Crystal & Space group & Case & Functional & Result \\
\hline
Hf$_3$Co$_2$Si$_4$ & C2/m, #12 & - & PBEsol & enthalpy of formation -0.8 eV per atom \\
Sr$_2$TeI$_2$ & P$\bar{3}$m1, #164 & - & rev-vdW-DF2 & enthalpy of formation -1.9 eV per atom \\
NbHf$_2$S$_5$Te & Cm, #8 & -1.5% axial strain in the [100] direction & LDA & density of states within about 0.2 eV of the Fermi energy 0.382 states/eV per atom \\
GeH$_4$ & I$\bar{4}$3m, #217 & under 1 GPa pressure & r²SCAN+D3(BJ) & average volume per atom 12 Å³ per atom \\